AuAlS2 (space group #49) | LDA (VWN) (remark: doubtful: it includes the strain energy of another functional's geometry) | ΔE (vs. R-3m phase): 84.16 meV atom⁻¹
CaMgS2 (space group #63) | DFT-r2SCAN | ΔE (vs. R-3m phase): 67.81 meV atom⁻¹